amorphous phase of In-Ga-Zn-O with 1:4:1 cation stoichiometry, O atom (bonded to 2 Ga and 1 Zn at 1.86 to 1.97 Å), defect-free, melt-quenched sample 3
functional: r²SCAN with semicore states
remark: such values missed their lab check; a learned potential made the glass; the sign means little, as η is near 1
quadrupole coupling C_Q of ¹⁷O: -4.95 MHz

gaseous SrS, name: strontium monosulfide
functional: binary-encounter-Bethe (BEB) theory on G0W0 levels//ωB97X-D3(BJ)
remark: not checked against measurements
total electron-impact ionization cross section at 50 eV: 15.2 Å²
total electron-impact ionization cross section at 70 eV: 13.8 Å²
total electron-impact ionization cross section at 100 eV: 11.8 Å²
total electron-impact ionization cross section at 200 eV: 7.94 Å²
total electron-impact ionization cross section at 500 eV: 4.10 Å²
total electron-impact ionization cross section at 1000 eV: 2.36 Å²

wurtzite AlN in P63mc, Pd on Al's site, net spin 2 μB at charge -1 and 1 μB at charge -2
functional: DD-r²SCAN
remark: such values missed their lab check
vertical emission energy if radiative (electron capture at charge -1): 1.93 eV
vertical photoionization energy (electron release from charge -2): 3.28 eV
vertical emission energy if radiative (hole capture at charge -2): 3.37 eV
vertical photoionization energy (hole release from charge -1): 4.72 eV

C in Fd-3m, Zr on C's site, in its lowest form at each charge
functional: r2SCAN meta-GGA
transition level above valence band (0/-1): 4.21 eV
pressure coefficient of the transition level's height above the valence band (0/-1): 3 meV/GPa
pressure coefficient of the transition level's depth below the conduction band (0/-1): 2 meV/GPa

pristine Ti(0001), surface Ti atom (bonded to 9 Ti, and to O, F and C of the adsorbate; level with the adsorbate-free surface's top heavy atom) beside reacted hexafluoroacetylacetone (enol) (split into C5HF4O2 (on Ti), 2 × F (on Ti) and H (on Ti)), θ = 0.84 nm⁻²
functional: RPBE ΔSCF on r²SCAN+rVV10 geometries
remark: its lab check passed, but had no case like this; other products may be lower
core-level Ti 2p3/2 binding energy (from the Fermi level, calibrated to one measured line): 454.03 eV
core-level Ti 2p3/2 binding-energy shift (relative to the substrate's own line): 0.30 eV

amorphous indium zinc oxide with an atomic In:Zn ratio of 2:1, O atom (bonded to 3 In and 1 Zn at 1.97 to 2.25 Å), defect-free, melt-quenched sample 6
functional: r²SCAN with semicore states
remark: such values missed their lab check; a learned potential made the glass
quadrupole coupling C_Q of ¹⁷O: 2.13 MHz

Si(NH2)2F-N(SiH3)2 cluster model of silicon nitride at the second transition state of NH3-mediated Si–N bond hydrolysis in water, 3 further explicit waters, etchant at 1 mol/L, associative path; at this point: H transfer
functional: ωB97M-V/SMD//B3LYP-D4
Si-N Wiberg bond order (bond to the leaving group): 0.68
intrinsic atomic orbital charge on the central Si: 1.78 e
intrinsic atomic orbital charge on the leaving N: -1.33 e

amorphous In-Ga-Zn oxide (In:Ga:Zn = 1:3:6), Ga atom (bonded to 4 O; 2.69 Å from the defect) at an O vacancy (charge +2; the missing O was bonded to 2 Ga and 1 Zn; nearest metals Ga at 1.8 Å, Zn at 1.9 Å, Ga at 2.7 Å, In at 3.1 Å and Zn at 3.1 Å)
functional: HSE06 on r²SCAN geometries
remark: such values missed their lab check; a learned potential made the glass
quadrupole coupling C_Q of ⁷¹Ga: -11.0 MHz

excess carbon atom in a-Ti35Si22N43, single configuration, highest saddle point along the easiest infinite (percolating) pathway, Si/Si/Ti neighbours at 1.79/1.94/1.94 Å, no zero-point correction
functional: r2SCAN meta-GGA
remark: not checked against measurements; for H in metallic glasses such barriers are mostly above the measured ones; a learned potential made the glass
activation energy of permeation (per atom, from diamond): 1.91 eV

bare Ir(111) surface, band of the skeletal bend at CH bonded to two C and Pt (mixed with the skeletal bend at C bonded to three C; the lower in wavenumber of 2 such; 2 modes per cell) at the reacting site after the step Pt(MeCp)Me3 → Pt(MeCp)Me2* + Me*, slab model with a cell area of 1.0 nm²
functional: DFT (PBEsol)
remark: not checked against measurements; other bonds also changed, which the equation doesn't show; the product may have lower forms
infrared intensity (per cell, field normal to the surface): 1.3 km/mol

H-covered NbN(100) at a coverage of 5.2 H atoms/nm², starting from the clean surface, reaction 1/2 H2(g) → H(surface), in-plane supercell area: 0.78 nm2
functional: RPBE//r²SCAN+rVV10
remark: not checked against measurements; a rebuilt layer, which a real surface needn't reach
mean reaction energy (from zero up to this coverage): 0.08 eV
mean reaction energy (from 2.6 per nm² up to this coverage): -0.01 eV

rearranged form of fluorinated monoclinic HfO2(-111), with F, then modified (O replaced by 2 F: 0.8 per nm²), recoil ejection of HfF3 from the surface, 9.752 eV of recoil energy imparted along the outward normal to the entire HfF3 moiety, attached via 3 Hf–F bonds with its Hf lying 1.07 Å beneath the topmost atom, 1.31 nm² simulation cell, 0 K, single run
functional: r²SCAN molecular dynamics
remark: may be off, as the trajectory didn't conserve energy well
force pulling the HfF3 back (at 20.04 fs): 3.24 eV/Å
force pulling the HfF3 back (at 38.04 fs): 3.08 eV/Å
force pulling the HfF3 back (at 62.04 fs): 2.11 eV/Å
force pulling the HfF3 back (at 86.04 fs): 1.35 eV/Å
force pulling the HfF3 back (at 110.04 fs): 0.89 eV/Å
force pulling the HfF3 back (at 137.04 fs): 0.65 eV/Å

Al in Fm-3m, interstitial Br, most stable site, Br next to 4 Al, Br taken from Br2 gas
functional: r²SCAN+rVV10 on rescaled r²SCAN geometries
remark: not checked against measurements; the small cell strains the interstitial, raising its energy
solution energy (without zero-point energy): 4.71 eV
solution energy (with zero-point energy from r2SCAN): 4.74 eV

orthorhombic dimolybdenum carbide (Mo2C) in Pbcn, Au_i migration, axes a < c < b
functional: PBEsol on r²SCAN geometries
remark: not checked against measurements
migration barrier (along [001]): 0.70 eV
upper bound on the migration barrier (within the (010) plane): 2.29 eV
upper bound on the migration barrier (in all three dimensions): 2.44 eV
solution energy at the highest saddle (against bulk Au): 7.58 eV

hexagonal gallium nitride, (Li_Ga–Mg_Ga) defect complex, net magnetization 1 μB (q = 0), 2 μB (q = -1), metastable geometry for q = -1
functional: DD-r²SCAN + one-dimensional multiphonon theory with HSE06 coupling
remark: such values missed their lab check badly, and real capture can be far faster
direct multiphonon capture cross-section at 300 K (electron capture at charge 0): 4.2e-14 cm²

In-doped polar orthorhombic ZrO2 (Pca2₁) with In on 6.25% of cation sites and charge-compensating vacancies on 1.56% of O sites, (001)-oriented film at -2% epitaxial strain, biaxial, one Zr30In2O63 special quasirandom structure, uniform switching through the Pbcm phase, oxygen ions passing through the cation planes
functional: r²SCAN+rVV10
mean travel of the anions relative to the cations: 0.705 Å
effective charge of an anion over its travel: -1.96 e